RPBE ΔSCF on r2SCAN+rVV10 geometries gives a surface Ru atom (bonded to 6 Al and 4 Ru, and to O and C of the adsorbate; 0.1 Å above the adsorbate-free surface's top heavy atom; one of 2 alike) beside intact adsorbed CoCp(CO)2 on bare RuAl(110) (coverage 1.00 per nm²) (remark: its lab check passed, but had no case like this) an EB(Ru 3d5/2) − EB(substrate Ru 3d5/2) of 0.19 eV.